Calculated properties

formula  symmetry  method  computed band-gap energy [eV]
FeAuF6  R-3, rhombohedral  HSE06  2.57